Computed values

PdNi3B2 (Fmm2), neutral palladium on the nickel site (site 2 of 2), 36-atom cell, μ_i = μ_i(pure element) by r2SCAN meta-GGA → ΔE_f 0.7 eV